Calculated properties

Formula	Symmetry	System	Method	Result
Cs5H3F2	C2/m, no. 12	+2.4% biaxial strain in the (001) plane, other dimensions held	LDA	energy relative to the unstrained cell 4.735 meV/atom; mean in-plane stress, positive in tension 1.141 GPa
MnNiSe2 (manganese nickel selenide)	P-4m2, no. 115	-	rVV10	lowest optical phonon at the zone centre (negative if imaginary) 119.3 cm⁻¹